compound	symmetry	case	functional	remark	calculated band gap [eV]
CaCu5-type YCo₅	-	uniaxially strained by +0.5% along [11-20]	DFT (PBEsol)	-	0.00
NiAl₂Se₄	No. 12	-	DFT (LDA)	not the ground state; doubtful	0.00